Simulation summary

| Compound | Symmetry | Functional | Mass per unit volume [g/cm³] | Nearest-neighbor distance averaged over all atoms [angstrom] | Cell length a [angstrom] | b [angstrom] | c [angstrom] | Average of the 4 shortest interatomic distances from the Sb site [angstrom] |
|---|---|---|---|---|---|---|---|---|
| Al3 In1 Sb4 | Amm2 | r²SCAN | 4.592 | 2.693 | 4.438 | 8.874 | 12.54 | 2.717 |